DFT results

Ta2C (P-3m1), dissolved Ti, rich limits set by the pure elements or spontaneous vacancies, ignoring other compounds / optB86b-vdW on r2SCAN geometries (remark: the same calculation in r2SCAN missed its lab check) / Ta-rich equilibrium activation enthalpy of diffusion via V_Ta, with its most stable site as the zero of energy 8.58 eV / C-rich equilibrium activation enthalpy of diffusion via V_Ta, with its most stable site as the zero of energy 7.59 eV
tantalum mononitride (P-6m2), Ca impurity, Δμ_i ≤ 0 and vacancy E_f ≥ 0 as the only bounds on the rich limits, no limits from other compounds / DFT (r2SCAN) (remark: this method missed its lab check; a structure wasn't relaxed in its final electronic state; this route is in doubt) / Ta-rich equilibrium activation enthalpy of diffusion via V_Ta, with its most stable site as the zero of energy 6.66 eV / N-rich equilibrium activation enthalpy of diffusion via V_Ta, with its most stable site as the zero of energy 4.00 eV